Relaxed structures from a DFT study of these cases:
- N on O's site with added F near the interface of amorphous HfO2 on amorphous In2O3
- N on O's site near the interface of amorphous HfO2 on amorphous In2O3

They can include metastable forms and reference structures, such as a clean host or a free molecule. Learned potentials proposed many of the starting structures, and made any amorphous part.

A periodic cell (Hf40In52NO157, charge +5), relaxed in r2SCAN:
250
Lattice="11 0 0 0 11 0 0 0 26.2338" pbc="T T T"
Hf 5.259 5.443 0.105
O 10.922 4.455 0.206
Hf 7.731 8.173 0.235
O 9.48 7.168 0.288
O 5.755 9.489 0.279
O 1.012 0.807 0.545
In 9.746 0.188 0.597
O 3.664 6.494 0.584
O 7.633 0.901 0.728
In 1.582 5.647 0.764
O 2.662 3.653 0.953
O 2.63 9.638 1.143
In 0.64 2.821 1.318
In 4.235 8.351 1.326
In 5.682 0.393 1.383
O 3.735 1.264 1.594
O 8.688 9.508 1.596
O 9.834 1.889 1.908
In 7.923 2.833 1.93
In 10.639 8.426 1.913
O 5.499 4.839 1.975
O 6.672 7.617 1.958
O 1.209 7.123 2.302
In 2.087 0.165 2.461
O 6.022 2.215 2.549
In 4.124 3.221 2.549
O 0.752 4.522 2.66
O 8.221 4.644 3.108
O 0.252 10.145 3.188
O 1.23 1.887 3.331
In 6.56 6.064 3.328
In 7.492 9.147 3.298
O 5.761 10.365 3.334
O 4.156 7.776 3.38
O 9.523 7.484 3.5
In 10.175 5.496 3.569
In 2.416 6.63 3.896
In 10.211 1.329 3.96
O 8.176 1.79 4.074
O 3.334 4.674 4.055
In 6.168 1.179 4.468
O 4.182 2.197 4.525
In 1.45 3.639 4.487
O 2.72 10.652 4.601
O 6.812 7.704 4.82
O 10.258 3.448 4.895
In 4.372 9.251 4.872
O 8.642 9.896 4.862
In 8.136 3.748 5.139
O 0.854 5.693 5.111
In 0.877 9.685 5.149
O 6.293 5.147 5.21
In 8.952 7.825 5.53
O 2.37 8.119 5.475
In 4.66 3.939 5.648
O 9.011 5.733 5.705
O 10.776 0.528 5.838
O 6.552 2.668 5.976
In 3.23 1.098 6.106
O 5.189 10.95 6.067
O 1.818 2.791 6.408
In 6.052 6.712 6.636
In 10.689 4.948 6.728
O 10.65 8.839 6.677
In 9.068 10.565 6.762
O 4.761 8.368 6.948
O 4.187 5.534 7.021
In 2.846 7.114 7.215
O 7.87 8.656 7.342
O 4.208 2.655 7.383
In 0.358 1.695 7.558
O 1.994 0.085 7.726
O 10.015 3.243 7.759
In 5.98 9.932 7.833
In 6.14 2.02 7.897
O 1.482 5.454 7.928
O 7.579 0.491 7.959
In 2.848 3.919 8.318
O 9.674 5.868 8.454
O 10.17 0.056 8.595
In 0.585 9.523 8.576
O 7.054 3.622 8.767
O 6.504 6.63 8.768
O 4.917 0.533 8.949
In 8.528 7.491 8.93
O 1.98 7.976 8.895
O 1.559 2.418 9.306
In 9.014 4.033 9.435
In 2.814 0.717 9.608
In 0.595 6.325 9.615
O 10.388 8.145 9.82
O 6.908 9.746 9.872
In 8.556 0.286 10.004
O 3.934 4.592 9.959
In 5.947 4.851 9.961
O 4.346 9.183 10.422
In 5.959 7.925 10.451
O 9.393 2.184 10.552
O 1.447 10.241 10.592
O 10.637 4.865 10.719
In 5.407 0.086 10.984
In 2.524 8.498 10.969
In 0.418 2.899 11.062
O 7.926 7.417 11.072
O 7.649 4.438 11.275
O 3.698 1.134 11.43
O 1.864 6.654 11.455
O 5.463 6.272 11.6
O 7.175 0.858 11.766
In 9.731 8.162 11.823
O 9.421 10.267 11.751
O 1.951 4.03 12.025
In 3.575 5.305 12
In 8.276 2.742 12.394
O 1.03 1.567 12.549
In 0.421 10.628 12.507
In 7.56 5.977 12.693
In 0.272 5.262 12.878
N 4.948 9.594 12.875
O 10.212 3.481 12.967
O 4.601 3.673 13.043
In 3.003 2.324 13.084
O 0.297 8.643 13.123
O 9.544 6.596 13.197
O 3.886 8.991 13.218
O 5.989 9.082 13.336
In 8.044 10.639 13.375
O 9.063 1.41 13.898
O 7.193 3.389 14.16
O 3.821 5.976 14.183
Hf 0.009 2.234 14.525
O 1.484 3.591 14.502
O 6.573 6.022 14.477
O 0.401 0.153 14.555
O 3.634 0.945 14.606
O 0.751 6.239 14.666
O 8.784 9.094 14.677
Hf 5.385 4.213 14.801
Hf 10.617 7.932 15.001
O 6.922 0.262 15.087
Hf 4.474 7.799 15.131
Hf 2.313 5.211 15.512
In 2.131 10.717 15.546
Hf 7.941 2.129 15.634
O 1.367 8.645 15.65
O 9.739 3.333 15.723
O 3.625 3.7 15.914
O 6.178 8.228 15.924
O 3.918 9.602 15.912
Hf 4.997 0.556 16.128
O 5.906 2.478 16.234
O 9.276 6.338 16.16
O 9.157 0.701 16.527
O 0.973 1.735 16.487
Hf 7.28 6.673 16.457
O 3.324 6.932 16.52
Hf 8.117 9.938 16.493
O 5.747 5.261 16.655
O 10.151 9.37 16.964
Hf 9.432 4.566 17.265
O 1.577 4.738 17.312
O 6.268 10.561 17.406
O 3.629 0.968 17.536
O 8.002 3.129 17.483
Hf 2.166 8.241 17.514
Hf 10.9 0.43 17.648
Hf 2.515 2.857 17.612
O 7.91 8.226 17.716
O 1.64 10.243 17.71
Hf 6.211 3.896 18.002
O 0.548 7.24 18.09
O 7.667 5.513 18.23
O 4.35 3.265 18.484
O 10.543 4.287 18.825
Hf 9.892 8.439 18.831
O 8.458 10.261 18.797
O 1.41 1.434 18.986
O 9.958 1.491 19.053
Hf 6.529 9.542 19.104
O 3.076 8.873 19.26
Hf 1.145 5.616 19.403
O 5.787 7.713 19.389
Hf 2.907 10.973 19.398
O 3.063 6.163 19.48
O 2.087 3.688 19.581
O 4.938 10.59 19.844
O 8.968 7.098 19.943
O 6.052 4.377 20.042
O 10.614 9.804 20.071
Hf 0.189 2.766 20.162
Hf 7.079 6.289 20.255
Hf 8.81 0.519 20.433
Hf 4.044 3.496 20.469
O 7.124 1.696 20.551
O 0.444 7.263 20.621
Hf 3.975 7.464 20.561
O 3.632 1.533 20.749
O 7.135 10.124 21.019
O 0.275 4.762 21.172
O 1.926 10.574 21.22
O 9.509 2.362 21.341
O 8.377 5.012 21.293
Hf 5.567 0.639 21.525
O 5.436 6.523 21.598
Hf 0.84 8.928 21.723
Hf 7.402 3.367 21.825
O 3.16 4.596 21.884
Hf 9.825 6.417 21.857
O 1.038 2.292 21.977
O 7.738 7.488 21.998
O 5.32 2.735 22.111
O 2.724 7.837 22.09
O 9.298 10.967 22.306
O 9.98 8.412 22.6
O 4.207 10.766 22.697
Hf 2.427 0.921 22.813
Hf 7.992 9.439 22.872
Hf 1.273 4.311 23.008
O 6.444 4.652 23.22
Hf 10.181 1.621 23.268
O 0.461 6.285 23.274
O 6.723 0.208 23.445
O 8.173 2.66 23.484
Hf 4.391 4.281 23.523
Hf 6.574 6.657 23.49
O 6.146 8.692 23.695
O 0.771 0.435 23.828
O 2.92 2.717 23.758
O 1.136 8.871 23.83
O 10.685 3.502 23.912
O 8.956 6.218 23.899
Hf 2.602 7.191 24.116
O 4.631 6.262 24.183
O 2.505 5.129 24.388
Hf 4.997 10.205 24.523
Hf 10.426 7.77 24.701
O 3.104 0.335 24.829
O 8.575 8.965 24.777
O 9.269 0.979 24.976
O 3.495 8.813 24.986
Hf 7.349 1.69 25.064
In 9.321 4.585 25.178
O 4.892 3.726 25.433
O 5.421 1.043 25.522
Hf 1.716 10.034 25.531
O 6.783 6.551 25.631
O 1.207 7.223 25.649
In 3.443 2.15 25.839
O 7.802 3.494 26.107
O 10.851 9.444 26.209

A periodic cell (Hf40In52NO157, charge +4, net moment 1 μB), relaxed in r2SCAN:
250
Lattice="11 0 0 0 11 0 0 0 26.2338" pbc="T T T"
Hf 5.253 5.449 0.111
O 10.947 4.43 0.179
O 9.466 7.145 0.274
Hf 7.721 8.165 0.25
O 5.755 9.486 0.259
O 1.017 0.793 0.523
O 3.658 6.522 0.538
In 9.74 0.177 0.593
O 7.631 0.889 0.718
In 1.576 5.647 0.806
O 2.672 3.659 0.947
O 2.666 9.648 1.134
In 0.649 2.813 1.326
In 5.678 0.391 1.384
In 4.261 8.341 1.373
O 3.73 1.265 1.582
O 8.687 9.49 1.592
O 9.836 1.876 1.893
O 6.628 7.609 1.941
In 10.651 8.427 1.944
In 7.92 2.818 1.952
O 5.47 4.852 1.979
O 1.266 7.166 2.297
In 2.107 0.158 2.483
O 6.009 2.208 2.539
In 4.115 3.217 2.571
O 0.749 4.545 2.645
O 8.188 4.632 3.104
O 0.278 10.143 3.186
O 1.24 1.899 3.302
In 6.543 6.06 3.348
In 7.486 9.143 3.307
O 5.756 10.362 3.322
O 4.16 7.765 3.408
O 9.524 7.464 3.48
In 10.142 5.46 3.59
In 2.409 6.633 3.937
In 10.202 1.321 3.953
O 8.158 1.786 4.052
O 3.326 4.667 4.066
In 6.162 1.169 4.491
O 4.192 2.198 4.536
In 1.433 3.642 4.496
O 2.737 10.657 4.59
O 10.245 3.428 4.818
O 6.825 7.693 4.792
O 8.694 9.916 4.805
In 4.376 9.242 4.913
O 0.834 5.691 5.101
In 8.138 3.733 5.172
O 6.296 5.144 5.232
In 0.898 9.709 5.178
In 8.976 7.831 5.524
O 2.376 8.121 5.498
In 4.665 3.934 5.682
O 9.025 5.724 5.654
O 10.786 0.549 5.822
O 6.555 2.651 5.996
In 3.251 1.095 6.131
O 5.199 10.938 6.087
O 1.833 2.809 6.401
In 6.081 6.717 6.669
O 10.663 8.853 6.668
In 9.063 10.566 6.74
In 10.685 5.04 6.766
O 4.771 8.374 6.939
O 4.179 5.536 7.021
O 7.877 8.662 7.231
In 2.882 7.148 7.267
O 4.217 2.641 7.418
In 0.358 1.726 7.552
O 2.034 0.102 7.69
O 10.008 3.298 7.704
O 7.591 0.495 7.949
O 1.471 5.494 7.94
In 6.005 9.898 7.909
In 6.166 2.034 7.957
In 2.83 3.935 8.314
O 9.608 5.978 8.436
O 10.192 0.091 8.536
In 0.596 9.553 8.613
O 7.034 3.731 8.695
O 6.481 6.723 8.761
O 1.999 8.014 8.913
O 5.012 0.524 9.043
In 8.416 7.635 8.981
O 1.577 2.409 9.284
In 8.993 4.096 9.4
In 2.865 0.712 9.598
In 0.529 6.392 9.606
O 10.335 8.207 9.832
O 7.151 9.558 9.764
O 3.933 4.627 9.926
In 5.945 5 9.9
In 8.623 0.27 9.994
O 9.428 2.224 10.462
O 4.416 9.297 10.484
O 1.467 10.291 10.508
O 10.609 4.857 10.671
In 6.022 8.123 10.925
In 0.4 2.863 11.031
In 2.588 8.553 11.022
O 7.934 7.323 11.144
In 5.407 0.155 11.154
O 7.604 4.415 11.256
O 3.713 1.25 11.43
O 1.721 6.699 11.401
O 7.258 0.971 11.609
O 5.444 6.253 11.617
O 9.539 10.303 11.749
In 9.682 8.176 11.849
In 3.492 5.343 11.905
O 1.899 4.022 11.966
In 8.303 2.732 12.318
O 0.99 1.52 12.557
In 0.741 10.468 12.632
In 7.525 5.89 12.724
O 6.261 9.669 12.665
In 0.244 5.304 12.827
O 10.205 3.488 12.942
O 2.604 9.296 13.025
In 2.943 2.378 13.062
O 4.487 3.809 13.152
O 9.478 6.54 13.233
O 0.031 8.62 13.311
In 8.124 10.64 13.298
O 9.068 1.416 13.897
O 3.201 6.194 13.869
O 5.198 8.234 13.933
N 5.493 9.5 13.858
O 7.179 3.288 14.126
Hf 10.985 2.225 14.46
O 1.483 3.55 14.453
O 6.543 5.866 14.534
Hf 3.182 8.1 14.518
O 0.438 0.183 14.649
O 3.673 1.045 14.589
O 8.62 9.039 14.697
O 0.546 6.151 14.799
Hf 5.417 4.059 14.861
O 7.015 0.279 15.098
Hf 10.454 7.87 15.086
Hf 2.217 5.184 15.479
Hf 7.959 2.103 15.621
O 1.388 8.645 15.595
O 9.738 3.342 15.717
In 2.165 10.931 15.683
Hf 5.035 0.407 15.979
O 3.58 3.716 15.956
O 3.785 9.562 16.044
O 5.899 2.423 16.214
O 9.079 6.325 16.2
O 3.176 6.886 16.329
Hf 7.089 6.568 16.393
O 9.232 0.69 16.544
O 0.991 1.823 16.513
Hf 8.137 9.961 16.474
O 5.64 5.14 16.705
O 9.974 9.017 16.93
O 6.971 8.364 17.133
Hf 9.394 4.567 17.246
O 1.52 4.712 17.321
O 3.525 0.894 17.413
O 6.314 10.79 17.442
O 8.007 3.107 17.486
Hf 2.317 8.245 17.476
Hf 2.56 2.881 17.588
Hf 10.941 0.555 17.652
O 1.448 10.168 17.819
Hf 6.208 3.809 18.03
O 0.673 7.246 18.07
O 7.577 5.513 18.191
O 4.382 3.107 18.524
O 8.461 10.002 18.74
O 10.5 4.306 18.828
O 1.396 1.46 19.008
Hf 10.122 8.447 18.951
Hf 6.447 9.562 19.017
O 9.915 1.491 19.058
O 3.169 8.906 19.236
Hf 1.17 5.603 19.324
O 3.074 6.208 19.436
O 5.766 7.735 19.436
Hf 2.9 10.991 19.391
O 2.111 3.709 19.565
O 8.868 7.21 19.762
O 4.935 10.667 19.815
O 6.038 4.363 20.051
Hf 0.165 2.794 20.158
Hf 7.051 6.299 20.236
O 10.55 9.905 20.225
Hf 8.824 0.425 20.417
O 7.145 1.677 20.536
Hf 4.045 3.468 20.482
O 0.35 7.367 20.556
Hf 3.966 7.469 20.58
O 3.587 1.525 20.793
O 7.129 10.104 20.968
O 0.295 4.809 21.135
O 8.406 5.021 21.219
O 1.941 10.55 21.207
O 9.508 2.339 21.331
Hf 5.586 0.636 21.525
O 5.424 6.519 21.597
Hf 7.426 3.361 21.784
Hf 0.84 8.962 21.8
O 3.171 4.607 21.866
Hf 9.81 6.44 21.851
O 1.042 2.325 21.956
O 7.757 7.457 21.97
O 5.335 2.716 22.1
O 2.678 7.823 22.091
O 9.228 10.991 22.329
O 9.956 8.427 22.625
O 4.207 10.756 22.683
Hf 2.443 0.936 22.79
Hf 7.963 9.433 22.864
Hf 1.268 4.327 22.977
O 6.452 4.656 23.17
O 0.43 6.301 23.234
Hf 10.173 1.63 23.256
O 6.711 0.19 23.432
O 8.155 2.654 23.464
Hf 4.396 4.29 23.512
Hf 6.582 6.647 23.488
O 6.124 8.681 23.648
O 2.931 2.722 23.743
O 0.76 0.416 23.751
O 10.668 3.523 23.873
O 8.943 6.205 23.882
O 1.127 8.864 23.866
Hf 2.601 7.191 24.145
O 4.638 6.26 24.174
O 2.504 5.132 24.351
Hf 4.992 10.202 24.518
Hf 10.407 7.771 24.718
O 3.095 0.348 24.808
O 8.539 8.956 24.775
O 9.278 0.997 24.975
O 3.489 8.825 24.969
Hf 7.35 1.7 25.066
In 9.328 4.59 25.189
O 4.902 3.735 25.417
O 5.421 1.045 25.509
O 6.783 6.541 25.619
O 1.185 7.175 25.64
Hf 1.726 10.052 25.56
In 3.454 2.159 25.835
O 7.809 3.486 26.107
O 10.851 9.428 26.21

A periodic cell (Hf40In52NO157, charge +5), relaxed in r2SCAN:
250
Lattice="11 0 0 0 11 0 0 0 26.2338" pbc="T T T"
Hf 5.237 5.452 0.108
O 10.948 4.434 0.176
O 9.457 7.154 0.282
Hf 7.713 8.175 0.262
O 5.745 9.491 0.261
O 1.008 0.798 0.525
O 3.643 6.528 0.539
In 9.73 0.186 0.591
O 7.625 0.897 0.714
In 1.567 5.654 0.814
O 2.674 3.669 0.937
O 2.651 9.654 1.136
In 0.649 2.816 1.32
In 5.673 0.397 1.379
In 4.249 8.35 1.367
O 3.726 1.274 1.578
O 8.685 9.503 1.601
O 9.838 1.883 1.892
In 7.925 2.825 1.946
In 10.646 8.441 1.948
O 5.47 4.86 1.975
O 6.631 7.624 1.956
O 1.248 7.166 2.308
In 2.107 0.165 2.484
O 6.011 2.219 2.531
In 4.116 3.223 2.562
O 0.751 4.541 2.643
O 8.202 4.641 3.101
O 0.274 10.152 3.196
O 1.239 1.902 3.303
In 6.553 6.066 3.341
In 7.488 9.152 3.316
O 5.757 10.366 3.313
O 4.158 7.771 3.401
O 9.518 7.471 3.483
In 10.156 5.474 3.587
In 2.413 6.638 3.935
In 10.21 1.323 3.952
O 8.17 1.789 4.043
O 3.33 4.674 4.058
In 6.167 1.179 4.466
O 4.187 2.202 4.528
In 1.446 3.641 4.49
O 2.74 10.66 4.593
O 10.256 3.436 4.841
O 6.829 7.702 4.809
O 8.682 9.905 4.836
In 4.377 9.247 4.898
O 0.845 5.69 5.1
In 8.143 3.742 5.154
O 6.303 5.149 5.221
In 0.906 9.706 5.179
In 8.981 7.828 5.526
O 2.385 8.123 5.503
In 4.667 3.943 5.664
O 9.033 5.726 5.673
O 10.8 0.544 5.822
O 6.558 2.661 5.966
In 3.259 1.098 6.127
O 5.215 10.947 6.056
O 1.836 2.809 6.407
In 10.703 4.985 6.747
In 6.069 6.718 6.654
O 10.674 8.844 6.679
In 9.099 10.564 6.752
O 4.784 8.385 6.94
O 4.198 5.548 7.014
In 2.883 7.141 7.266
O 7.896 8.651 7.289
O 4.231 2.658 7.399
In 0.38 1.699 7.562
O 2.039 0.092 7.694
O 10.029 3.256 7.722
In 6.041 9.921 7.833
O 7.618 0.502 7.937
In 6.177 2.025 7.906
O 1.488 5.481 7.93
In 2.831 3.916 8.312
O 9.664 5.903 8.435
O 10.211 0.061 8.56
In 0.627 9.527 8.622
O 7.062 3.7 8.677
O 6.477 6.704 8.778
O 4.976 0.511 8.949
In 8.508 7.531 8.934
O 2.041 7.993 8.946
O 1.586 2.393 9.303
In 9.021 4.048 9.41
In 2.865 0.697 9.61
In 0.587 6.351 9.624
O 10.379 8.164 9.831
O 7.024 9.699 9.814
O 3.92 4.628 9.928
In 5.94 4.903 9.895
In 8.649 0.248 10.014
O 9.423 2.188 10.499
O 1.476 10.276 10.528
In 6.015 7.979 10.63
O 4.434 9.257 10.599
O 10.637 4.831 10.682
In 5.497 0.091 10.985
O 7.965 7.312 11.043
In 0.416 2.844 11.058
In 2.585 8.55 11.078
O 7.617 4.375 11.24
O 3.804 1.191 11.406
O 1.741 6.683 11.447
O 5.485 6.201 11.587
O 7.259 0.886 11.724
In 9.694 8.142 11.841
O 9.566 10.278 11.754
In 3.509 5.339 11.935
O 1.935 3.993 11.979
In 8.3 2.72 12.342
O 1.029 1.506 12.584
In 7.514 5.884 12.679
O 6.581 9.28 12.687
In 0.725 10.463 12.651
In 0.243 5.287 12.846
O 10.221 3.464 12.943
In 3.003 2.338 13.016
O 4.523 3.795 13.132
O 2.539 9.28 13.085
O 9.457 6.51 13.198
O 10.978 8.634 13.36
In 8.213 10.636 13.356
O 4.977 8.236 13.485
N 5.874 9.024 13.739
O 9.078 1.438 13.922
O 3.301 6.171 13.941
O 7.201 3.385 14.142
Hf 0.01 2.223 14.486
O 1.466 3.583 14.462
O 6.524 5.992 14.511
O 3.683 1.065 14.587
Hf 3.094 8.102 14.61
O 0.437 0.168 14.679
Hf 5.407 4.139 14.847
O 0.601 6.234 14.758
O 8.639 9.048 14.778
O 6.977 0.283 15.083
Hf 10.465 7.916 15.151
Hf 2.211 5.178 15.488
Hf 7.955 2.142 15.618
O 9.74 3.362 15.713
O 1.393 8.662 15.692
In 2.195 10.908 15.687
O 3.923 9.605 15.841
Hf 5.027 0.516 16.036
O 3.584 3.739 15.97
O 5.899 2.486 16.2
O 9.12 6.375 16.214
Hf 7.12 6.604 16.397
O 3.144 6.907 16.385
O 9.206 0.733 16.55
O 0.99 1.8 16.515
Hf 8.107 10.013 16.516
O 5.647 5.196 16.694
O 10.017 9.179 16.992
Hf 9.402 4.583 17.243
O 6.967 8.383 17.156
O 1.449 4.693 17.304
O 3.516 0.902 17.416
O 7.997 3.136 17.478
O 6.305 10.824 17.464
Hf 10.934 0.493 17.634
Hf 2.529 2.891 17.595
Hf 2.249 8.139 17.638
O 1.512 10.144 17.842
Hf 6.197 3.85 18.018
O 0.534 7.21 18.056
O 7.586 5.534 18.182
O 4.371 3.12 18.517
O 10.457 4.282 18.848
O 8.416 10.013 18.766
O 9.924 1.446 19.05
O 1.393 1.464 18.995
Hf 10.06 8.469 18.981
Hf 6.406 9.572 19.041
Hf 1.087 5.587 19.34
O 2.928 6.382 19.265
O 3.188 8.936 19.293
O 5.723 7.74 19.447
Hf 2.886 10.999 19.417
O 2.102 3.738 19.557
O 8.812 7.235 19.781
O 4.926 10.719 19.813
O 6.016 4.385 20.038
Hf 0.15 2.768 20.153
O 10.533 9.911 20.239
Hf 7.021 6.312 20.255
Hf 8.797 0.439 20.422
O 7.128 1.688 20.541
Hf 4.042 3.452 20.482
O 0.312 7.371 20.557
Hf 3.922 7.439 20.58
O 3.556 1.533 20.817
O 7.098 10.109 20.983
O 0.27 4.805 21.14
O 8.389 5.032 21.218
O 1.914 10.559 21.219
O 9.493 2.34 21.318
Hf 5.577 0.646 21.544
O 5.395 6.526 21.603
Hf 7.415 3.373 21.787
O 3.179 4.666 21.813
Hf 0.816 8.967 21.81
Hf 9.781 6.447 21.874
O 1.025 2.328 21.951
O 7.734 7.462 21.988
O 5.325 2.732 22.096
O 2.651 7.822 22.085
O 9.21 0 22.332
O 9.936 8.436 22.635
O 4.191 10.759 22.686
Hf 2.429 0.944 22.794
Hf 7.946 9.444 22.876
Hf 1.253 4.33 22.968
O 6.44 4.674 23.163
O 0.41 6.308 23.234
Hf 10.159 1.636 23.256
O 6.697 0.203 23.436
O 8.146 2.664 23.46
Hf 4.383 4.317 23.495
Hf 6.568 6.661 23.509
O 2.92 2.748 23.71
O 6.11 8.694 23.658
O 0.744 0.428 23.759
O 10.658 3.534 23.867
O 8.925 6.213 23.894
O 1.114 8.873 23.87
O 4.626 6.277 24.182
Hf 2.585 7.204 24.152
O 2.499 5.144 24.325
Hf 4.979 10.211 24.523
Hf 10.395 7.782 24.729
O 3.083 0.371 24.808
O 8.526 8.967 24.785
O 9.268 1.011 24.975
O 3.473 8.842 24.973
Hf 7.34 1.714 25.068
In 9.325 4.599 25.196
O 4.896 3.746 25.394
O 5.412 1.056 25.511
O 6.768 6.552 25.633
O 1.172 7.175 25.642
Hf 1.713 10.073 25.562
In 3.456 2.176 25.825
O 7.802 3.498 26.106
O 10.842 9.435 26.211

A periodic cell (Hf40In52NO157, charge +3), relaxed in r2SCAN:
250
Lattice="11 0 0 0 11 0 0 0 26.2338" pbc="T T T"
O 10.984 4.42 0.141
Hf 5.237 5.452 0.108
O 9.448 7.116 0.248
O 5.756 9.484 0.227
Hf 7.713 8.164 0.26
O 1.011 0.783 0.502
O 3.647 6.544 0.496
In 9.736 0.175 0.587
O 7.629 0.882 0.7
In 1.574 5.655 0.829
O 2.682 3.669 0.926
O 2.674 9.647 1.123
In 0.657 2.81 1.319
In 5.674 0.39 1.37
In 4.275 8.341 1.389
O 3.723 1.264 1.556
O 8.688 9.482 1.581
O 9.84 1.877 1.867
O 6.606 7.613 1.926
In 7.926 2.818 1.956
O 5.459 4.863 1.965
In 10.656 8.439 1.966
O 1.278 7.182 2.298
In 2.121 0.152 2.492
O 6.003 2.214 2.502
In 4.11 3.215 2.566
O 0.744 4.547 2.625
O 8.188 4.64 3.084
O 0.272 10.159 3.174
O 1.243 1.901 3.274
In 6.541 6.066 3.344
In 7.489 9.151 3.315
O 5.753 10.356 3.278
O 4.169 7.743 3.405
O 9.512 7.46 3.465
In 10.14 5.456 3.594
In 10.202 1.307 3.941
O 8.158 1.785 4.008
O 3.321 4.664 4.048
In 2.409 6.632 3.952
In 6.162 1.167 4.46
O 4.19 2.194 4.514
In 1.437 3.631 4.487
O 2.741 10.651 4.571
O 10.248 3.413 4.797
O 6.839 7.698 4.789
O 8.696 9.911 4.815
In 4.369 9.229 4.908
O 0.833 5.678 5.086
In 8.143 3.734 5.164
O 6.3 5.142 5.216
In 0.901 9.705 5.183
In 8.983 7.825 5.527
O 2.377 8.12 5.504
In 4.663 3.937 5.664
O 9.037 5.711 5.658
O 10.801 0.543 5.811
O 6.56 2.646 5.961
O 5.213 10.937 6.037
In 3.261 1.087 6.129
O 1.835 2.805 6.397
In 6.073 6.709 6.664
O 10.659 8.837 6.679
In 9.093 10.565 6.75
In 10.707 5.005 6.758
O 4.779 8.375 6.939
O 4.195 5.533 7.025
In 2.898 7.155 7.284
O 7.878 8.664 7.281
O 4.23 2.653 7.394
In 0.378 1.703 7.557
O 2.035 0.09 7.692
O 10.017 3.264 7.699
In 6.04 9.928 7.831
O 7.621 0.514 7.942
In 6.178 2.034 7.917
O 1.486 5.492 7.934
In 2.839 3.927 8.305
O 9.661 5.914 8.438
O 10.218 0.074 8.56
In 0.632 9.533 8.616
O 7.063 3.718 8.677
O 6.472 6.714 8.796
O 4.965 0.51 8.95
In 8.505 7.549 8.93
O 2.051 7.998 8.977
O 1.584 2.406 9.302
In 9.019 4.056 9.4
In 2.864 0.706 9.61
In 0.583 6.368 9.623
O 10.377 8.178 9.835
O 7.021 9.728 9.842
O 3.913 4.635 9.94
In 5.935 4.913 9.898
In 8.65 0.264 10.007
O 9.428 2.205 10.511
O 1.468 10.289 10.549
In 5.998 7.99 10.613
O 10.632 4.842 10.686
O 4.431 9.282 10.681
In 5.504 0.12 10.986
In 0.423 2.856 11.052
O 7.956 7.338 11.056
In 2.576 8.558 11.091
O 7.613 4.393 11.259
O 3.805 1.226 11.412
O 1.701 6.694 11.486
O 5.48 6.212 11.605
O 7.261 0.917 11.761
In 9.693 8.16 11.835
O 9.569 10.297 11.773
In 3.499 5.357 11.927
O 1.931 4.003 11.997
In 8.307 2.743 12.347
O 1.019 1.522 12.602
In 0.709 10.476 12.64
In 7.492 5.926 12.673
O 6.564 9.284 12.736
In 0.228 5.325 12.818
In 3.005 2.349 13.013
O 10.224 3.49 12.968
O 2.538 9.31 13.117
O 4.514 3.816 13.161
O 9.438 6.545 13.231
In 8.196 10.66 13.348
O 10.983 8.636 13.365
O 5.015 8.204 13.595
N 5.836 9.1 13.782
O 9.078 1.452 13.942
O 3.267 6.179 13.941
O 7.199 3.382 14.172
Hf 0.013 2.234 14.48
O 1.494 3.562 14.485
O 6.521 5.986 14.534
O 3.692 1.067 14.6
Hf 3.092 8.102 14.6
O 0.419 0.171 14.69
O 0.575 6.209 14.779
O 8.629 9.06 14.779
Hf 5.414 4.14 14.86
O 6.981 0.297 15.105
Hf 10.451 7.906 15.131
Hf 2.203 5.177 15.481
Hf 7.959 2.143 15.629
O 9.751 3.362 15.735
O 1.382 8.65 15.689
In 2.19 10.905 15.658
O 3.889 9.597 15.899
Hf 5.026 0.51 16.046
O 3.59 3.747 15.993
O 5.899 2.48 16.228
O 9.108 6.372 16.23
Hf 7.112 6.601 16.408
O 3.151 6.901 16.387
O 1.002 1.802 16.521
Hf 8.112 10.012 16.514
O 9.207 0.73 16.566
O 5.644 5.195 16.716
O 10.013 9.164 16.99
O 6.961 8.386 17.153
Hf 9.406 4.585 17.25
O 1.45 4.697 17.312
O 3.524 0.907 17.434
O 8.004 3.138 17.493
O 6.306 10.823 17.475
Hf 10.943 0.499 17.627
Hf 2.537 2.895 17.59
Hf 2.259 8.157 17.608
O 1.508 10.15 17.839
Hf 6.199 3.841 18.026
O 0.558 7.215 18.066
O 7.583 5.531 18.197
O 4.375 3.118 18.527
O 8.421 10.006 18.767
O 10.462 4.286 18.855
O 9.929 1.445 19.048
O 1.392 1.458 19.003
Hf 10.074 8.466 18.977
Hf 6.412 9.566 19.039
Hf 1.105 5.587 19.338
O 2.957 6.349 19.294
O 3.186 8.929 19.282
O 5.731 7.734 19.439
Hf 2.889 10.996 19.408
O 2.104 3.731 19.557
O 8.823 7.231 19.771
O 4.926 10.702 19.819
O 6.023 4.373 20.048
Hf 0.155 2.767 20.15
Hf 7.029 6.306 20.249
O 10.537 9.908 20.239
Hf 8.802 0.433 20.416
O 7.129 1.681 20.53
Hf 4.042 3.446 20.486
O 0.32 7.368 20.559
Hf 3.93 7.443 20.58
O 3.557 1.527 20.812
O 7.103 10.103 20.977
O 0.279 4.805 21.139
O 8.397 5.025 21.208
O 1.919 10.551 21.213
O 9.494 2.338 21.311
Hf 5.582 0.636 21.545
O 5.401 6.522 21.591
Hf 7.416 3.366 21.776
O 3.177 4.653 21.816
Hf 0.824 8.962 21.813
O 1.028 2.329 21.948
Hf 9.787 6.44 21.871
O 7.74 7.457 21.975
O 5.327 2.718 22.095
O 2.656 7.815 22.085
O 9.209 10.997 22.324
O 9.94 8.432 22.63
O 4.191 10.752 22.677
Hf 2.429 0.937 22.791
Hf 7.948 9.438 22.871
Hf 1.252 4.324 22.971
O 6.442 4.669 23.145
O 0.411 6.302 23.233
Hf 10.154 1.636 23.252
O 6.698 0.189 23.424
O 8.134 2.639 23.442
Hf 4.385 4.311 23.494
Hf 6.573 6.654 23.5
O 6.107 8.686 23.632
O 0.739 0.423 23.738
O 2.919 2.741 23.709
O 10.64 3.538 23.85
O 8.921 6.204 23.873
O 1.12 8.868 23.867
O 4.629 6.272 24.158
Hf 2.592 7.198 24.16
O 2.505 5.136 24.319
Hf 4.983 10.201 24.52
Hf 10.398 7.779 24.727
O 3.082 0.363 24.796
O 8.521 8.956 24.775
O 9.27 1.003 24.965
O 3.479 8.841 24.952
Hf 7.343 1.717 25.072
In 9.333 4.624 25.216
O 4.904 3.744 25.387
O 5.413 1.055 25.492
O 6.771 6.539 25.613
O 1.174 7.165 25.637
Hf 1.72 10.065 25.574
In 3.458 2.17 25.824
O 7.812 3.493 26.096
O 10.842 9.415 26.2
